First-principles data

1. VAgGa (P4/nmm), Cr-for-vanadium substitution, substituted fraction x = 1/8: HSE06 hybrid DFT DOS near EF (about ±0.4 eV) 0.327 states/eV per atom
2. LaCu₂Zn₄(101) surface (I4/mmm), slab thickness = 12.1 Å: r2SCAN meta-GGA E_surf 1.42 J/m²
3. Au₅Cu₄Ge(110) surface (P4/mmm), slab thickness = 4.4 Å: HSE06 hybrid DFT E_vac − EF 4.85 eV
4. BaAg2SiSTe3 (P1): DFT (PBEsol) a 6.320 Å, unit cell dimension b 6.696 Å, length of lattice vector c 6.858 Å
5. Sr₂SnP₂ (Cmc2₁): LAK direction-averaged hole mass mh (harmonic mean) 0.449 m0
6. Sn₃ZnO₄ (Pm): DFT-LDA average electron effective mass 0.35 m0
7. Ta₄W₅(101̄0) surface (P3̄m1), slab thickness = 15.7 Å: r2SCAN meta-GGA mean distance to the closest neighbouring atom 2.686 Å, extent of the slab's atomic coordinates along the surface normal 14.21 Å, smallest interatomic separation 2.512 Å
8. HfSnO4 (P2/c), (001) surface, 10.5 Å film: r²SCAN+D3(BJ) E_vac − E_VBM 7.04 eV
9. Cs2PoAt6 (Fm-3m), (111) surface, 13.8 Å film: HISS calculated Eg 2.09 eV
10. CrRh₂Ni₅ (Pbam), neutral Ni vacancy (site 3 of 3), 32 atoms/cell: r2SCAN meta-GGA (remark: doubtful: the cells may be in different spin or electronic states, so their differences needn't come from the stated change) net magnetic moment of the simulation cell (spin only) 20.65 Bohr magnetons
11. SrYPt₂P₂ (P3̄m1): DFT-LDA (remark: doubtful: it includes the strain energy of another functional's geometry) ΔHf -1.30 eV atom⁻¹
12. Ag₅Al₃ (R3m), Cd-for-Ag substitution (site 4 of 5), substituted fraction x = 1/20: r2SCAN meta-GGA a 2.925 Å, length of lattice vector c 54.39 Å, average distance from the impurity site to the 12 nearest atoms 2.913 Å, ΔV_atom/V_atom 0.581 %
13. WMo₃ (Fm3̄m), Mn-for-Mo substitution (next to 8 Mo), substituted fraction x = 1/24: r²SCAN+rVV10 (remark: doubtful: the moment doesn't fit the electron count, so bands are partly filled on this k-mesh) net magnetic moment of the simulation cell (spin only) 3.219 Bohr magnetons, largest atomic spin magnetic moment 3.495 Bohr magnetons
14. PtPd5 (C2/m): DFT (PBEsol) lowest zone-center optical phonon frequency (negative if imaginary) 110.8 cm-1
15. FrLiPo (P4/nmm): DFT (PBEsol) K0 15 GPa
16. TaIr3Al2 (P4/mmm), Ni substituting for Al, 1 in 8: HISS DOS near EF (about ±0.4 eV) 0.266 states/eV per atom, near-EF spin polarization -6.97 %, largest atomic spin magnetic moment 1.364 Bohr magnetons
17. Be₂HgZnS₄ (Cm): DFT (PBEsol) K0 78 GPa
18. L12 CoPt₃, Zr-for-Co substitution, substituted fraction x = 1/8: HSE06 hybrid DFT DOS near EF (about ±0.4 eV) 0.533 states/eV per atom, near-EF spin polarization -1.62 %, largest atomic spin magnetic moment 2.541 Bohr magnetons
19. Sc₄IrBi₂(101) surface (I4/mcm), slab thickness = 12.3 Å: HSE06 hybrid DFT DOS near EF (about ±0.2 eV) 0.382 states/eV per atom
20. Ba₂Ca₂Bi₂S (Fmmm): PBE0 calculated Eg 1.66 eV
21. nine-layer rhombohedral BaRuO₃, Pt-for-Ru substitution (site 1 of 2), substituted fraction x = 1/6: HSE06 hybrid DFT DOS near EF (about ±0.4 eV) 0.325 states/eV per atom
22. Al2Ge2O7 (P21/c), (010) surface, 4.8 Å film: MACE-MPA-0 (machine-learned potential) E_surf 0.62 J/m²
23. Ag₂CdGeSe₂Te₂ (Fmm2): HSE06 hybrid DFT calculated width of the largest electronic gap close to EF 0.496 eV, calculated E_LUMO − E_HOMO 0.496 eV
24. BaAgAlGa2 (C2): DFT (PBEsol) atomic volume 22.2 Å³/atom